## La₁₇Sc₆MoO₃₆ (001) surface (No. 1)
DFT-r2SCAN results
surface energy: 1.0 J/m²

## CsPrSe₂ (0001) surface (No. 166)
r2SCAN+rVV10 results
surface energy: 0.5 J/m²

## Sc₂PdAg (211) surface (No. 225)
DFT-r2SCAN results
surface energy: 1.4 J/m²

## monoclinic Cu₂SiS₃ (110) surface
r2SCAN+rVV10 results
surface energy: 0.6 J/m²

## MgBeSn₂P₄ (103) surface (No. 82)
DFT-r2SCAN results
remark: may be polar
surface energy: 0.9 J/m²

## La3Pt8Ga3 (C2/m), (20-1) surface
r2SCAN+rVV10 results
surface energy: 1.4 J/m²

## V₃GaN (001) surface (No. 63)
DFT-r2SCAN results
surface energy: 2.3 J/m²

## P2-NaCoO2 (P63/mmc), (20-21) surface, no spin
DFT-r2SCAN results
remark: may be polar
surface energy: 1.6 J/m²

## Sr₂MgTeO₆ (110) surface (No. 12)
r2SCAN+rVV10 results
remark: may be polar
surface energy: 2.3 J/m²

## Fe₂Co₂Al (11-20) surface (No. 166)
DFT-r2SCAN results
surface energy: 2.4 J/m²

## HgAs₂ (100) surface (No. 98)
r2SCAN+D4 results
remark: perhaps lowered by a distortion
surface energy: 0.5 J/m²

## Tl₃AgTe₂ (110) surface (No. 14)
r2SCAN+rVV10 results
surface energy: 0.3 J/m²

## Cu₃NbSe₂S₂ (110) surface (No. 35)
DFT-r2SCAN results
remark: may be polar
surface energy: 0.7 J/m²

## Ta₃O₆N (20-1) surface (No. 8)
DFT-r2SCAN results
remark: may be polar
surface energy: 1.4 J/m²

## CO₂ (0001) surface (No. 167)
r2SCAN+rVV10 results
surface energy: 0.1 J/m²

## Ti3MoIr2 (P-3m1), (01-11) surface
DFT-r2SCAN results
surface energy: 3.0 J/m²

## YRhO₃ (201) surface (No. 62)
DFT-r2SCAN results
surface energy: 1.9 J/m²

## Sc₃Ni₂In₃ (10-10) surface (No. 189), no spin
DFT-r2SCAN results
surface energy: 1.3 J/m²

## Sc₂Mg₃Co (001) surface (No. 123)
DFT-r2SCAN results
surface energy: 0.8 J/m²

## Bi₁₆HfO₁₉(SO₃)₇ (1-10) surface (No. 1)
DFT-r2SCAN results
surface energy: 0.5 J/m²

## ThFe₂Co₃ (201) surface (No. 65)
DFT-r2SCAN results
surface energy: 1.9 J/m²

## BaCd₁₁ (001) surface (No. 141)
DFT-r2SCAN results
surface energy: 0.7 J/m²

## AgMg₃O₄ (100) surface (No. 221)
DFT-r2SCAN results
surface energy: 0.7 J/m²

## SrSi₄O₉ (02-21) surface (No. 150)
DFT-r2SCAN results
remark: perhaps lowered by a distortion
surface energy: 1.4 J/m²